According to r2SCAN+U, Sm<sub>3</sub>CBi (Pm-3m, #221) has an energy of the trivalent state relative to the divalent state of -0.49 eV per ion and a (V<sub>divalent</sub> − V<sub>trivalent</sub>)/V<sub>divalent</sub> of 11.4 %.
At the r2SCAN+U level, SrEuNBr (P2/m) shows an energy of the trivalent state relative to the divalent state of 1.18 eV per ion and a (V<sub>divalent</sub> − V<sub>trivalent</sub>)/V<sub>divalent</sub> of 6.2 %.
According to r2SCAN+U, EuRh2Sb (Cmcm) has an energy of the trivalent state relative to the divalent state of 0.17 eV per ion and a (V<sub>divalent</sub> − V<sub>trivalent</sub>)/V<sub>divalent</sub> of 3.1 %.
According to r2SCAN+U, Eu<sub>3</sub>Pt<sub>3</sub>SiP<sub>2</sub> (P-6m2, #187) has an energy of the trivalent state relative to the divalent state of 0.36 eV per ion and a (V<sub>divalent</sub> − V<sub>trivalent</sub>)/V<sub>divalent</sub> of 8.2 %.
At the r2SCAN+U level, EuAl<sub>2</sub>Si<sub>2</sub> (P-3m1, #164) shows an energy of the trivalent state relative to the divalent state of 0.79 eV per ion and a (V<sub>divalent</sub> − V<sub>trivalent</sub>)/V<sub>divalent</sub> of 6.7 %.
According to r2SCAN+U, MgCu2-type YbNi<sub>2</sub> has an energy of the trivalent state relative to the divalent state of -0.23 eV per ion and a (V<sub>divalent</sub> − V<sub>trivalent</sub>)/V<sub>divalent</sub> of 2.8 %.
At the r2SCAN+U level, Eu<sub>2</sub>InN (R-3m, #166) shows an energy of the trivalent state relative to the divalent state of 0.24 eV per ion and a (V<sub>divalent</sub> − V<sub>trivalent</sub>)/V<sub>divalent</sub> of 11.1 %.
At the r2SCAN+U level, EuSe<sub>2</sub> (Fddd, #70) shows an energy of the trivalent state relative to the divalent state of 0.58 eV per ion and a (V<sub>divalent</sub> − V<sub>trivalent</sub>)/V<sub>divalent</sub> of 6.2 %.
According to r2SCAN+U, EuIrCu (Imma, #74) has an energy of the trivalent state relative to the divalent state of 0.29 eV per ion and a (V<sub>divalent</sub> − V<sub>trivalent</sub>)/V<sub>divalent</sub> of 3.7 %.
At the r2SCAN+U level, EuIrSi<sub>2</sub> (Cmcm, #63) shows an energy of the trivalent state relative to the divalent state of 0.24 eV per ion and a (V<sub>divalent</sub> − V<sub>trivalent</sub>)/V<sub>divalent</sub> of 4.5 %.
At the r2SCAN+U level, EuIrGa2 (Cmcm) shows an energy of the trivalent state relative to the divalent state of 0.40 eV per ion and a (V<sub>divalent</sub> − V<sub>trivalent</sub>)/V<sub>divalent</sub> of 8.9 %.
At the r2SCAN+U level, EuIrAl2 (Cmcm) shows an energy of the trivalent state relative to the divalent state of 0.40 eV per ion and a (V<sub>divalent</sub> − V<sub>trivalent</sub>)/V<sub>divalent</sub> of 8.7 %.
At the r2SCAN+U level, EuNi<sub>4</sub>Cu (P6/mmm, #191) shows an energy of the trivalent state relative to the divalent state of -0.16 eV per ion and a (V<sub>divalent</sub> − V<sub>trivalent</sub>)/V<sub>divalent</sub> of 2.7 %.
According to r2SCAN+U, Eu<sub>2</sub>Zn<sub>2</sub>Sb<sub>2</sub>O (P-4m2, #115) has an energy of the trivalent state relative to the divalent state of 0.90 eV per ion and a (V<sub>divalent</sub> − V<sub>trivalent</sub>)/V<sub>divalent</sub> of 6.4 %.
At the r2SCAN+U level, CaEu<sub>4</sub>N<sub>3</sub> (R3m, #160) shows an energy of the trivalent state relative to the divalent state of 0.12 eV per ion and a (V<sub>divalent</sub> − V<sub>trivalent</sub>)/V<sub>divalent</sub> of 12.2 %.
According to r2SCAN+U, EuRuGa2 (Cmcm) has an energy of the trivalent state relative to the divalent state of 0.37 eV per ion and a (V<sub>divalent</sub> − V<sub>trivalent</sub>)/V<sub>divalent</sub> of 8.6 %.
According to r2SCAN+U, EuPdAs (P6<sub>3</sub>/mmc, #194) has an energy of the trivalent state relative to the divalent state of 0.48 eV per ion and a (V<sub>divalent</sub> − V<sub>trivalent</sub>)/V<sub>divalent</sub> of 9.6 %.